DFT results

Calculations on InSr2PO6 in P4/mmm with AM05 (remark: doubtful: it includes the strain energy of another functional's geometry) yield a formation enthalpy of -2.14 eV atom⁻¹.